Simulation summary

PBEsol ΔSCF on r²SCAN+rVV10 geometries gives a surface W atom (bonded to 10 W, and to C of the adsorbate; level with the adsorbate-free surface's top heavy atom; one of 2 alike) beside the adsorbed product of the step CoCp2 → Co(C5H5)* + C5H5* on clean W(110) (at a coverage of 0.88/nm²) (remark: its lab check passed, but had no case like this; the product may have lower forms) a W 4f7/2 binding energy (referenced to the Fermi level, calibrated to one measured line) of 31.11 eV and an EB(W 4f7/2) − EB(substrate W 4f7/2) of -0.28 eV.
PBEsol ΔSCF on r²SCAN+rVV10 geometries predicts that a W atom (in F6W; bonded to 6 F, and to O of the surface) of reacted WF6 (turned into F6OW (with O from the slab, on Al)) on (10-10) surface of AlN with one OH group bound to each outermost aluminum atom and one hydrogen atom to each outermost nitrogen atom (at a coverage of 1.08/nm²) (remark: its lab check passed, but had no case like this; the surface is metastable, as it has a lower form; its calibration, in a metal, may not carry over; other products may be lower; less sure, as electrons probably drifted into a level that the hole pulls down; functionals disagree widely; less sure for a transition metal in a compound) has a W 4f7/2 BE (vs. E_vac of the adsorbate-free surface, one-point calibration to experiment) of 41.59 eV.